crystal	space group	functional	result
Ti5S4	I4/m	HSE06 hybrid DFT	mean atomic volume 16.1 Å3/atom
Ca2Al3	Fdd2	GGA-PBEsol	density of states N(E) averaged over approximately EF ± 0.2 eV 0.492 states/eV per atom; Hill shear modulus 28.92 GPa; Hill Young's modulus EH 71.91 GPa; Poisson's ratio (Voigt–Reuss–Hill average) 0.243; longitudinal sound speed in the polycrystalline material 6.158 km s⁻¹; polycrystalline transverse sound velocity 3.587 km s⁻¹